Simulation summary

Crystal & Space group & Case & Functional & Remark & Result \\
\hline
InNa & R-3m & - & DFT-PBEsol & doubtful: it includes the strain energy of another functional's geometry & total energy with respect to the C2/m structure 33.56 meV per atom \\
Ni$_2$RuSi & Fm-3m & fixed RuNi$_2$Ge cell & PBE+rVV10L & - & DOS within ~0.2 eV of E$_F$ 1.295 states/eV per atom; average v$_F$ 1.655 10⁵ m/s; maximum spin magnetic moment on a single atom 0.001 μ_B \\
ordered Hf$_{1.5}$Ti$_{0.5}$N & Cc & - & DFT-PBE & - & average Ti-site bond length (3 nearest neighbors) 2.153 Å \\
PdCo3 & P4/mmm & - & PET-OMat-S (machine-learned potential) & - & ΔH$_f$ 0.05 eV/atom \\